How well do first-principles methods describe pentlandite-type Co9Se8?

### Lattice constant a
| source | value | notes |
|---|---|---|
| DFT (PBEsol) | 10.16 Å | calculated |
| experiment | 10.431 Å | Co9S8 type |

### Formation energy
| source | value | notes |
|---|---|---|
| r2SCAN+rVV10 | -0.199 eV/atom | calculated |
| r2SCAN meta-GGA | -0.198 eV/atom | calculated |
| SevenNet-l3i5 (machine-learned potential) | -0.311 eV/atom | calculated |
| DFT (PBEsol) | -0.33 eV/atom | calculated |
| experiment | -617.6 kJ/mol, or -0.3765 eV/atom | formation enthalpy, 298.15 K, direct synthesis calorimetry |